Compound; Method; Remark; Result
Ir/1T-TiS2 monolayer with one upper-face S monovacancy (one Ir atom, no substrate); r2SCAN+rVV10; this method missed its lab check; transition-state energy for passing through the sheet, relative to an adatom on the pristine sheet 1.05 eV
Al/1T-ZrS2 monolayer with one upper-face S monovacancy (one Al atom, no substrate); HSE06+rVV10 on r2SCAN+rVV10 geometries; the same calculation in r2SCAN+rVV10 missed its lab check; "energy change from an adatom on the pristine sheet to the most stable site -0.25 eV; transition-state energy for passing through the sheet, relative to an adatom on the pristine sheet 1.57 eV"